DFT results

With SCAN, we obtain for Ti4C2GeCd (space group P-6m2) a N(E) within ~0.2 eV of EF of 0.388 states/eV per atom.

Calculations on orthorhombic Ga2Mg3Rh (space group Immm, orthorhombic) (-2% strain applied along the [100] axis) with PBEsol yield a N(E) within ~0.2 eV of EF of 0.476 states/eV per atom, an energy difference ΔE with respect to the unstrained lattice of 0.582 meV/atom and a uniaxial stress (tension positive) of -0.345 GPa.

With PBEsol, we obtain for Co2AlSi2 (space group P-3m1) a N(E) within ~0.2 eV of EF of 0.293 states/eV per atom.

With r2SCAN, we obtain for monoclinic CN3Nb2Ti2 (space group P2/m, monoclinic) a N(E) within ~0.2 eV of EF of 0.454 states/eV per atom.

Calculations on tetragonal Cu2MgS4Sb (space group I-42m, tetragonal) with r2SCAN+SOC yield a N(E) within ~0.2 eV of EF of 0.406 states/eV per atom.

Calculations on tetragonal CoPt4 (space group I4/m, tetragonal) with BLYP yield a N(E) within ~0.2 eV of EF of 1.383 states/eV per atom, a spin polarisation in the vicinity of the Fermi level of -22.31 % and a maximum site-projected spin moment of 1.969 μ_B.

Calculations on orthorhombic Ge4MoTi (space group F222, orthorhombic) with r2SCAN+SOC yield a N(E) within ~0.2 eV of EF of 0.414 states/eV per atom.

Calculations on PdNiGe (space group P4/nmm) with LDA (VWN) yield a N(E) within ~0.2 eV of EF of 0.170 states/eV per atom.

Calculations on BaAu3 (space group R-3m) with r2SCAN+SOC yield a N(E) within ~0.2 eV of EF of 0.285 states/eV per atom.

Calculations on rock-salt HfN (space group Fm-3m) (+5.4% shear strain between [001] and [110]) with r2SCAN yield a N(E) within ~0.2 eV of EF of 0.285 states/eV per atom, a Fermi-surface average of vF of 11.21 10⁵ m/s, an energy difference ΔE with respect to the unstrained lattice of 13.73 meV/atom and a σ_shear of 7.029 GPa.

Calculations on CaAu2Al (space group P63/mmc) with SOGGA yield a N(E) within ~0.2 eV of EF of 0.372 states/eV per atom.

With r2SCAN+rVV10, we obtain for trigonal MoSe2TaTe2 (space group P3m1, trigonal) (+1.6% (0001) biaxial strain, out-of-plane dimension fixed) a N(E) within ~0.2 eV of EF of 0.481 states/eV per atom, an energy difference ΔE with respect to the unstrained lattice of 6.874 meV/atom and a mean in-plane stress σ∥ (positive = tensile) of 2.781 GPa.

With HSE06, we obtain for Sc3MgO (space group Pm-3m) (on the lattice of Sc3ZnO) a N(E) within ~0.2 eV of EF of 0.380 states/eV per atom.

Calculations on hexagonal Mn3Pb (space group P63/mmc, hexagonal) with optB86b-vdW yield a N(E) within ~0.2 eV of EF of 1.425 states/eV per atom, a spin polarisation in the vicinity of the Fermi level of 42.57 % and a maximum site-projected spin moment of 1.570 μ_B.

Calculations on tetragonal CuLaMg (space group P4/nmm, tetragonal) with r2SCAN+SOC yield a N(E) within ~0.2 eV of EF of 0.677 states/eV per atom.

With PBEsol, we obtain for tetragonal Ba4CuZn (space group P4/mmm, tetragonal) a N(E) within ~0.2 eV of EF of 1.113 states/eV per atom.

With PBEsol, we obtain for Cd2HgCu2S5 (space group R3m) a N(E) within ~0.2 eV of EF of 0.516 states/eV per atom.

Calculations on tetragonal BaCo2Sn2 (space group I4/mmm, tetragonal) with r2SCAN yield a N(E) within ~0.2 eV of EF of 0.845 states/eV per atom, a spin polarisation in the vicinity of the Fermi level of -33.53 % and a maximum site-projected spin moment of 1.653 μ_B.

Calculations on MnP-type tungsten phosphide (space group Pnma, orthorhombic) (+2% strain applied along the [100] axis) with PBEsol yield a N(E) within ~0.2 eV of EF of 0.425 states/eV per atom, an energy difference ΔE with respect to the unstrained lattice of 4.537 meV/atom and a uniaxial stress (tension positive) of 4.744 GPa.

With PBEsol, we obtain for NiAs-type niobium monosulfide (+3% (10-10) biaxial strain) a N(E) within ~0.2 eV of EF of 0.678 states/eV per atom, a Fermi-surface average of vF of 5.119 10⁵ m/s, an energy difference ΔE with respect to the unstrained lattice of 25.21 meV/atom and a mean in-plane stress σ∥ (positive = tensile) of 9.027 GPa.

Calculations on tetragonal Al5CoNi4 (space group P4/mmm, tetragonal) with LDA (VWN) yield a N(E) within ~0.2 eV of EF of 0.456 states/eV per atom.

With PBEsol, we obtain for trigonal BaIrO6Rh (space group P312, trigonal) a N(E) within ~0.2 eV of EF of 0.661 states/eV per atom, a VRH shear modulus G of 33.23 GPa, a VRH-averaged elastic modulus E of 89.16 GPa, an elastic constant C11 of 201.9 GPa, an elastic constant C12 of 128.2 GPa and an elastic constant C13 of 51.55 GPa.

With r2SCAN, we obtain for tetragonal Cu5Pt2Zn (space group I4/mmm, tetragonal) a N(E) within ~0.2 eV of EF of 0.217 states/eV per atom.

Calculations on tetragonal Al2NiPt (space group P4/mmm, tetragonal) with LAK yield a N(E) within ~0.2 eV of EF of 0.426 states/eV per atom and a Fermi-surface average of vF of 6.414 10⁵ m/s.